r²SCAN gives WFe4Al5 (P4/mmm) a resistivity times mean free path along worst axis of 27.7 ×10⁻¹⁶ Ω m².

r²SCAN+U shifted to the HSE06 gap gives MnSb2O4 (P42/mbc) a refractive index at long wavelengths of 2.07, an electronic permittivity of 4.27, a refractive index at 589 nm of 2.15, a birefringence at long wavelengths of 0.042, a birefringence at 589 nm of 0.052 and an onset of direct absorption at 1 per μm of 2.89 eV.

r²SCAN gives NaCdP (Pnma) a shear modulus of 26.8 GPa, a Young's modulus of 68.4 GPa, a Poisson ratio of 0.27, a density of 4.41 g/cm³, a hydrostatic bulk modulus of 49.8 GPa and a universal anisotropy index of 0.34.

r²SCAN+U predicts that BaNi2Sn2O7 (I4/mmm) has a volume of 12.2 Å³/atom.

r²SCAN+rVV10 predicts that Mg3InBi (P-1) has a mean Bader charge (Mg) of 1.33 e, a mean Bader charge (In) of -1.87 e and a mean Bader charge (Bi) of -2.11 e.

r²SCAN+U+rVV10 predicts that CoU2F10·8H2O (P21/c) has an effective density of valence states at 300 K of 3.7e+21 per cm³, a distance to the next valence band of its spin of 0.00 eV and a distance to the valence top of the other spin of 0.00 eV.

r²SCAN+rVV10 gives NdTmH2Br4 (P-6m2) a formation energy of -1.74 eV/atom.

r²SCAN gives CuAuS (Cmcm) a shear modulus of 11.4 GPa, a Young's modulus of 32.3 GPa, a Poisson ratio of 0.42, a density of 7.86 g/cm³, a hydrostatic bulk modulus of 67.3 GPa and a universal anisotropy index of 6.2.

r²SCAN shifted to the HSE06 gap gives Cs3CmSb2O6 (P-3m1) a refractive index at 589 nm (across c) of 1.99 and a refractive index at 589 nm (along c) of 1.91.

r²SCAN predicts that Yb2Ni7 (R-3m) has a plasma frequency of 2.84 eV, a rms Fermi velocity of 1.54 ×10⁵ m/s, a resistivity times mean free path of 14.5 ×10⁻¹⁶ Ω m², a lowest plasma frequency of 2.44 eV, a highest plasma frequency of 3.02 eV and a resistivity times mean free path along best axis of 13.7 ×10⁻¹⁶ Ω m².

r²SCAN+U gives CdFeSn(PO4)3 (R3c) a mean Bader basin volume (Cd) of 16.4 Å³, a mean Bader basin volume (Fe) of 7.5 Å³, a mean Bader basin volume (Sn) of 9.5 Å³, a mean Bader basin volume (P) of 2.8 Å³ and a mean Bader basin volume (O) of 15.7 Å³.

r²SCAN gives BaLaAl2Ge (Cmcm) a mean Bader basin volume (Ba) of 31.8 Å³, a mean Bader basin volume (La) of 25.4 Å³, a mean Bader basin volume (Al) of 22.8 Å³ and a mean Bader basin volume (Ge) of 39.1 Å³.